| crystal | functional | remark | result |
|---|---|---|---|
| individual Ag adatom at the Al(111) B-step with triangular microfacets | transition-state theory on r²SCAN+rVV10 | this method missed its lab check on barriers; the prefactor is assumed, and may be tenfold off; only a scale, as the barrier is under 3 kT | exchange rate per path for step descent at 100 °C 1e+11 s⁻¹; exchange rate per path for step descent at 250 °C 2.1e+11 s⁻¹; exchange rate per path for step descent at 400 °C 3.3e+11 s⁻¹ |
| single Bi adatom at a type-A step edge (square microfacet) of Au(111) | transition-state theory on PBEsol with r²SCAN+rVV10's prefactor | the same calculation in r2SCAN+rVV10 missed its lab check on barriers; the prefactor is assumed, and may be tenfold off; only a scale, as the barrier is under 3 kT | exchange rate per path for step descent at 100 °C 9.9e+10 s⁻¹; exchange rate per path for step descent at 250 °C 2.2e+11 s⁻¹; exchange rate per path for step descent at 400 °C 3.5e+11 s⁻¹ |
| single In adatom at a type-A step edge (square microfacet) of Rh(111) | transition-state theory on r²SCAN+rVV10 with PBEsol's prefactor | this method missed its lab check on barriers; the slab's magnetism may be an artefact; the prefactor is assumed, and may be tenfold off | exchange rate per path for step descent at 25 °C 0.024 s⁻¹; exchange rate per path for step descent at 100 °C 14 s⁻¹; exchange rate per path for step descent at 250 °C 19000 s⁻¹; exchange rate per path for step descent at 400 °C 1e+06 s⁻¹ |
| single In adatom at a close-packed step on the Ag(100) surface | transition-state theory on PBEsol with r²SCAN+rVV10's prefactor | the same calculation in r2SCAN+rVV10 missed its lab check on barriers; the prefactor is assumed, and may be tenfold off | exchange rate per path for step descent at 25 °C 180000 s⁻¹; exchange rate per path for step descent at 100 °C 4.9e+06 s⁻¹; exchange rate per path for step descent at 250 °C 2.1e+08 s⁻¹; exchange rate per path for step descent at 400 °C 1.7e+09 s⁻¹ |